{"compound": "the aqueous oxidation of the Ge-Si bond of Ge(OH)3-SiH3 (a cluster model of SiGe) by peracetic acid with HF", "system": "3 further explicit waters, etchant at 1 mol/L, its parts already together, multistep oxidation", "method": "r²SCAN-D4/SMD//B3LYP-D4", "remark": "this method missed its lab check; the vibrations don't confirm a saddle", "Gibbs energy of the eighth transition state relative to the separated reactants (H transfer, 25 °C) [kJ/mol]": 10.2}